[r²SCAN] Ti2WRuN4 (P-6m2): density = 9.117 g cm⁻³, nearest-neighbor distance averaged over all atoms = 2.086 Å, cell parameter a = 2.885 Å, c = 11.04 Å, average nearest-neighbor distance at the 6-coordinate W site = 2.129 Å
[r²SCAN] Cr3Cu7 (C2/m) (remark: not the ground state): density = 8.290 g cm⁻³, nearest-neighbor distance averaged over all atoms = 2.410 Å, cell parameter a = 15.34 Å, lattice parameter b = 2.873 Å, c = 5.521 Å, lattice angle β of the conventional cell = 98.44 deg
[r²SCAN] Rh (Fm3̄m, No. 225), biaxial ε∥ = +2%, (110) plane: density = 12.11 g cm⁻³, nearest-neighbor distance averaged over all atoms = 2.658 Å, minimum first-shell coordination distance d_min of Rh = 2.658 Å, longest Rh–X distance (X = first-shell neighbor) = 2.740 Å, lattice strain Δd/d0 of the (110) planes = -1.068 %; vs experimental value: unstrained Rh (Fm-3m): density = 12.41 g/cm³ (wrought metal)
[HSE06] CsKCuBrCl₆ (P4/nmm, No. 129): density = 2.799 g cm⁻³, nearest-neighbor distance averaged over all atoms = 2.543 Å, cell parameter a = 7.609 Å, c = 10.83 Å
[PBEsol] Ti2Ru2CoCuAl2 (P-4m2): density = 7.484 g cm⁻³, nearest-neighbor distance averaged over all atoms = 2.565 Å, cell parameter a = 4.192 Å, c = 5.989 Å, average nearest-neighbor distance at the 8-coordinate Ru site = 2.576 Å
[r²SCAN] KSbN₂ (Fd3̄m, No. 227): density = 3.638 g cm⁻³
[r²SCAN] AgGaTeS (I2₁2₁2₁, No. 24): density = 5.450 g cm⁻³, nearest-neighbor distance averaged over all atoms = 2.463 Å, cell parameter a = 5.864 Å, lattice parameter b = 6.279 Å, c = 11.16 Å, average nearest-neighbor distance at the 4-coordinate Ga site = 2.461 Å
[r²SCAN] Ti₂Co₃Cu (R3̄m, No. 166) (remark: doubtful): density = 7.282 g cm⁻³, nearest-neighbor distance averaged over all atoms = 2.499 Å, cell parameter a = 4.707 Å, c = 11.98 Å, average nearest-neighbor distance at the 16-coordinate Ti site = 2.828 Å